P-62m Pd2Ge(10-10) on Fm-3m TaN(100) was studied in r²SCAN+rVV10, where its work of separation equals 2.19 J/m², its shortest distance across equals 2.25 Å and its contact potential equals 1.54 eV.
Within r²SCAN+rVV10, the Cmcm VB (010)/P63/mmc Ru (10-10) interface is found to have a work of separation of 5.73 J/m², a shortest distance across of 2.18 Å and a contact potential of -0.645 eV.
the I-42d MgGeAs2 (001)/Cmc21 Sr2Nb2O7 (010) interface was studied in r²SCAN+rVV10, where its work of separation equals 0.619 J/m², its shortest distance across equals 2.00 Å and its interface dipole equals 0.910 eV.
Within r²SCAN+rVV10, I41/amd MoB(001) on Fm-3m Ni(100) is found to have a work of separation of 5.19 J/m², a shortest distance across of 1.99 Å and a contact potential of -0.376 eV.
the P63/mmc Re (10-11)/Pmc21 InGaN2 (010) [wurtzite (10-10)] interface was studied in r²SCAN+rVV10 (remark: this method failed a lab check: work of separation), where its work of separation equals 3.13 J/m².
the Fm-3m PbSe (100)/Fm-3m SrS (100) interface was studied in r²SCAN+rVV10, where its work of separation equals 0.894 J/m², its shortest distance across equals 3.06 Å and its interface dipole equals 0.930 eV.
the P63/mmc K3Bi (0001)/P-3m1 Mg3Nb6O11 (0001) interface was studied in r²SCAN+rVV10, where its work of separation equals 1.34 J/m², its shortest distance across equals 2.39 Å and its interface dipole equals -2.02 eV.
Within r²SCAN+rVV10, the Pnnm Bi2O2S (021)/P-3m1 La2O3 (01-11) interface is found to have a work of separation of 0.824 J/m², a shortest distance across of 2.27 Å and an interface dipole of 0.860 eV.
Within r²SCAN+rVV10, the I4/mmm In (001)/Fm-3m GeTe (100) interface (remark: this method failed a lab check: work of separation) is found to have a work of separation of 0.632 J/m².
Within r²SCAN+rVV10, the P41212 Ti5Si4 (100)/R3m InSe (0001) interface (remark: this method failed a lab check: work of separation) is found to have a work of separation of 1.41 J/m².
Within r²SCAN+rVV10, the P63/mmc PdTe (10-11)/P63mc CdSe (10-10) interface (remark: this method failed a lab check: work of separation) is found to have a work of separation of 0.596 J/m².
Within r²SCAN+rVV10, the I4/mmm In (101)/Fm-3m DyH2 (111) interface is found to have a work of separation of 1.29 J/m², a shortest distance across of 2.79 Å and a contact potential of 0.966 eV.